DFT results

Task: estimate the PET-OMat-S (machine-learned potential) result for Sc5ZrC3 (Cm).
Answer: transverse speed of sound in a polycrystal 3.535 km/s and elastic Debye temperature 448.9 K

Task: estimate the PET-OMat-S (machine-learned potential) result for Zn3TeN4 (I-42m).
Answer: elastic constant C44 98.69 GPa, Poisson's ratio (Hill average) 0.275, longitudinal speed of sound in a polycrystal 6.030 km/s, transverse speed of sound in a polycrystal 3.362 km/s and elastic Debye temperature 474.2 K

Task: estimate the RPA@r2SCAN result for CaSrS2 (R-3m).
Answer: formation energy -2.53 eV/atom

Task: estimate the HSE06 result for CuAuSrGe2 (I-4m2) ((001) plane strained biaxially by +0.75%).
Answer: calculated band gap 0.00 eV

Task: estimate the LDA result for Bi2Pb3Te6 (R-3m).
Answer: elastic constant C13 31.99 GPa, elastic constant C33 59.16 GPa, elastic constant C44 41.47 GPa and Poisson's ratio (Hill average) 0.242

Q: What does PBEsol give for PdSn2 (I4/mcm)?
A: The lowest optical phonon at the zone centre (negative if imaginary) is 65.62 cm⁻¹.

Q: What does OFR2 give for GaHf2N (R3m) (external pressure of 5 GPa)?
A: The volume is 14.7 Å³/atom.

Task: estimate the r2SCAN result for Ni2TaSi2 (I4/mmm) (remark: without LO-TO splitting).
Answer: highest zone-center phonon frequency 565 cm-1

Task: estimate the r2SCAN+D3(BJ) result for TaMoS2Se2 (P-6m2).
Answer: formation energy -1.02 eV/atom

Q: What does PET-OMAD-S (machine-learned potential) give for KCs3H4 (Pm-3m)?
A: The volume is 28.8 Å³/atom.

Task: estimate the LDA result for PdK2H2 (I4/mmm) (remark: without LO-TO splitting).
Answer: highest zone-center phonon frequency 1746 cm-1

Task: estimate the CHGNet 0.3.0 (machine-learned potential) result for Ag4KCsRb2S4 (C2/m) ((100) plane strained biaxially by -1%).
Answer: energy relative to the unstrained cell 1.142 meV/atom and mean in-plane stress, positive in tension -0.606 GPa

Task: estimate the PBEsol result for B5N4As (Imm2).
Answer: formation energy -0.63 eV/atom

Q: What does r2SCAN give for Zn2K3RbSe4 (Cm) (remark: without LO-TO splitting)?
A: The highest zone-center phonon frequency is 221 cm-1.

Task: estimate the PBEsol result for Pt3Hf5 (P-4m2) (uniaxial strain ε = +2% along [001]).
Answer: lowest optical phonon at the zone centre (negative if imaginary) 64.19 cm⁻¹

Task: estimate the MEAM (force field) result for NiV (P21/m) (uniaxial strain ε = +0.8% along [010]).
Answer: energy relative to the unstrained cell 0.689 meV/atom and uniaxial stress, positive in tension 2.216 GPa